First-principles data

a vacancy of N beside a vacancy of N in free-standing monolayer h-BN
functional: r2SCAN+rVV10
remark: the conduction band edge is a weakly bound state; such values missed their lab check
E_c − ε(+1/+2): 6.82 eV
E_c − ε(0/+1): 4.85 eV
E_c − ε(-1/0): 1.37 eV

Cl-for-O substitution in amorphous In-Ga oxide with 3 In to every 1 Ga, at an O site originally bonded to Ga at 1.89 Å, Ga at 1.98 Å, In at 2.15 Å, In at 2.45 Å
functional: HISS
remark: a learned potential made the glass; not checked against measurements; one site in one model; the ion has left its site, so it's more like an interstitial near a neutral vacancy; includes a lasting rearrangement of the glass
E_c − ε(-1/+1): -1.31 eV